With r2SCAN+U, we obtain for Ca8Zn3CoSi8O28 (P-4) an E(VB) − E(VB−1) in the spin channel of the valence-band maximum of 0.22 eV and an absolute energy difference between the majority- and minority-spin VBMs of 0.84 eV. Calculations on Tb3ReO7 (Amm2) with DFT-r2SCAN yield an E(VB) − E(VB−1) in the spin channel of the valence-band maximum of 0.21 eV.